First-principles data

We ran hybrid DFT (HSE06) on Au3ScCl6 [R-3] and found that its calculated direct band gap is 2.81 eV and its calculated SOC-corrected band gap is 2.48 eV.
We ran DFT (r2SCAN) on cubic ordered LuSe0.75S0.25 [Pm-3m] and found that its calculated bandgap is 0.0 eV.
When monoclinic germanium arsenide is calculated with optB86b-vdW, the density ρ is 5.23 g/cm3 and the energy above the convex hull of competing phases is -11 meV atom⁻¹. In the lab, it shows a density of 5.37 g/cm³ (SiAs type, directly measured density).
When tetragonal YIrC [P42/mmc] is calculated with r²SCAN+rVV10, the density ρ is 9.95 g/cm3, the energy above the convex hull of competing phases is 32 meV atom⁻¹, the cohesion energy is 7.16 eV/atom and the DOS at E_F is 0.40 per eV per atom.
When cubic Li2PdGe [F-43m] is calculated with phonons alone in r²SCAN, at 300 K, the electron MFP at 300 K from r²SCAN is 8.4 nm.
When BaHoMn2O6 [P4/mmm] is calculated with DFT (r2SCAN), the heat of formation is -2.8 eV/atom.
We ran DFT (r2SCAN) on monoclinic ScSn2SbO8 [P2] and found that its average electron effective mass is 0.34 m₀.
We ran r²SCAN+rVV10 on Lu5PtTe4 [I4/m] and found that its magnetic moment per atom is 0.0 μ_B/atom.
We ran DFT (r2SCAN) on shandite Ni3Sn2S2 and found that its density ρ is 6.95 g/cm3, its energy above the convex hull of competing phases is 0 meV atom⁻¹, its cohesion energy is 4.16 eV/atom and its DOS at E_F is 0.40 per eV per atom. Experiment gives it a density of 6.97 g/cm³ (rhombohedral, calculated from X-ray cell).
We ran DFT (r2SCAN) on IrSe2 [Pa-3] and found that its magnetic moment per atom is 0.0 μ_B/atom.
When rhombohedral Cu2ZrBr6 [R-3] is calculated with r²SCAN+rVV10, the electron density-of-states effective mass is 6.45 m₀, the electron effective mass in the lightest direction is 1.34 m₀, the largest principal value of the conduction-band effective mass tensor is 24.62 m₀, the energy of the next band above the CBM at the same k-point, relative to the CBM is 0.26 eV, the DOS effective mass m_d* for holes is 6.47 m₀ and the m_h* along the lightest direction is 1.67 m₀.
When TlMnIO6 [P312] is calculated with r²SCAN+U, the atomic volume is 15 Å3/atom.